We ran PBEsol on BaSrZrTiO6 (F-43m) and found that its formation energy from the elements is -3.3 eV per atom. When RuCo2Ni3Al6(100) surface (P2/m) (12.1-Å-thick slab) is calculated with BLYP, the mean density of states in a window of roughly ±0.2 eV centred on EF is 0.510 states/eV per atom, the spin polarization ratio near the Fermi energy is 0.89 % and the largest atomic spin magnetic moment is 0.133 μB. We ran HSE12 on CaYRh4Sn2(11-20) surface (P-6m2) (11.1-Å-thick slab) (remark: doubtful: it includes the strain energy of another functional's geometry) and found that its γ_surf is 1.3 J m⁻². When substitutional Al on the Zn site (Al_Zn) (next to 1 Se and 3 Te) in MgZn3Se2Te2 (P3m1) (1 in every 12 substituted) is calculated with r2SCAN, the substitutional energy is 1.2 eV. We ran HSE06 on GdPt2In (P63/mmc) and found that its mean density of states in a window of roughly ±0.2 eV centred on EF is 0.430 states/eV per atom, its spin polarization ratio near the Fermi energy is 7.02 % and its largest atomic spin magnetic moment is 7.124 μB. When Co2Pt2Ni5 (C2/m) is calculated with r2SCAN, the speed of sound (longitudinal, polycrystalline) is 5.225 km s⁻¹, the S-wave velocity of the polycrystalline material is 2.688 km s⁻¹ and the Debye temperature ΘD from the average sound velocity is 393.7 K. When BaMgY2O5 (Immm) is calculated with vdW-DF-cx, the effective mass of electrons is 0.70 m_e. We ran vdW-DF-cx on Ta2NbW2Mo4 (C2/m) and found that its calculated band-gap energy is 0.0 eV.